Computed values

Formula & Space group & Method & Remark & Ratio of bulk modulus to shear modulus & vl [km s⁻¹] & Sound velocity vT (shear mode) [km s⁻¹] & Average sound velocity [km s⁻¹] & Debye temperature [K] & κ_min [W/m-K] \\
\hline
Zr2Ta3Ru & P63/mmc & r2SCAN meta-GGA & metallic, and in good metals electrons carry most of the heat & 2.38 & 4.85 & 2.52 & 2.82 & 313 & 0.77 \\